Calculated properties

| Formula | Space group | Case | Functional | Result | expt. |
|---|---|---|---|---|---|
| IrSbTe4 | Pc | - | r2SCAN+rVV10 | ρ_calc 8.24 g cm⁻³; energy relative to the most stable decomposition products 101 meV per atom; cohesive energy Ec 3.55 eV per atom; density of states at the Fermi level 0.21 per eV per atom | - |
| Ag2GeS3 | Cmc21 | no spin | r2SCAN+rVV10 | ρ_calc 4.85 g cm⁻³; cohesive energy Ec 3.55 eV per atom | Ag2GeS3 (orthorhombic, Cmc21): density 4.82 g/cm³ (experimental) |
| BeB2O4 | R-3 | - | r2SCAN | ρ_calc 3.16 g cm⁻³; cohesive energy Ec 6.64 eV per atom | - |
| Ti3MgLa4O12 | P-1 | - | r2SCAN+U | ρ_calc 6.11 g cm⁻³; energy relative to the most stable decomposition products 2 meV per atom | - |
| WV2B2C2 | P63/mmc | no spin | r2SCAN | ρ_calc 8.77 g cm⁻³; cohesive energy Ec 6.89 eV per atom; density of states at the Fermi level 0.432 per eV per atom | - |
| NiTiO3 | R3c | - | r2SCAN+U | ρ_calc 5.08 g cm⁻³ | NiTiO3 (hexagonal, R-3): density 5 g/cm³ (298 K) |
| Ta3V | Immm | - | r2SCAN | ρ_calc 14.38 g cm⁻³; energy relative to the most stable decomposition products 79 meV per atom; cohesive energy Ec 7.11 eV per atom; density of states at the Fermi level 1.20 per eV per atom | - |
| ordered ScSn0.5Ge0.5 | P21/m | - | r2SCAN | ρ_calc 5.46 g cm⁻³; energy relative to the most stable decomposition products 62 meV per atom; cohesive energy Ec 4.53 eV per atom; density of states at the Fermi level 0.50 per eV per atom | - |
| Re2Si3 | I4/mmm | - | r2SCAN | ρ_calc 11.71 g cm⁻³; cohesive energy Ec 6.14 eV per atom; density of states at the Fermi level 0.163 per eV per atom | - |
| sulfur monoxide | P-1 | - | r2SCAN+rVV10 | ρ_calc 2.03 g cm⁻³; energy relative to the most stable decomposition products 10 meV per atom; cohesive energy Ec 3.75 eV per atom | - |
| VBS3 | R-3 | - | r2SCAN+rVV10 | ρ_calc 3.05 g cm⁻³; cohesive energy Ec 4.91 eV per atom | - |
| InCuCa2 | Amm2 | - | r2SCAN | ρ_calc 4.08 g cm⁻³; energy relative to the most stable decomposition products 52 meV per atom; cohesive energy Ec 2.94 eV per atom; density of states at the Fermi level 0.58 per eV per atom | - |